We ran r2SCAN on Mn substituted at Sc sites of the Al3Sc(111)/3C-SiC(111) coincidence interface, Si-terminated on the 3C-SiC side (areal solute density 1/1.16 nm⁻², commensurate 4:13 surface cells, θ = 13.9°, ε(SiC) = 4.1%, 4.1%) (remark: not checked against measurements; an idealized interface, with no sites tried inside the SiC; the conductor would break within itself first; includes a transfer of charge that parted faces wouldn't have) and found that its energy change on moving a substitutional solute atom from bulk Al3Sc to the SiC fracture surface is 0.75 eV.